First-principles data

An In atom (bonded to 5 O and 1 H; to 5 O without the defect; 1.94 Å from the defect) at an O vacancy holding one H (charge +1; as H on metal; the missing O was bonded to 2 In and 1 Zn; nearest metals In at 2.0 Å, In at 2.1 Å, Zn at 2.2 Å, Zn at 3.1 Å and Ga at 3.2 Å) in amorphous InGaZnO4 of low density (5.24 g/cm³) was studied in LAK on r2SCAN geometries (remark: such values missed their lab check, which had only other elements; a learned potential made the glass), where its quadrupole coupling C_Q of ¹¹⁵In equals -148 MHz.